First-principles data

[r2SCAN] LuSiNO2 (space group #74), constrained to the LuTiNO2 lattice: onset of strong absorption (10 per μm) = 3.870 eV, reflectance at 589 nm = 17.25 %, refractive index at 589 nm = 2.420, extinction coefficient at 589 nm = 0.013, refractive index at 193 nm = 2.683, extinction coefficient at 193 nm = 1.133
[HSE06] In4BaAs2 (space group #166): calculated band gap = 0.0 eV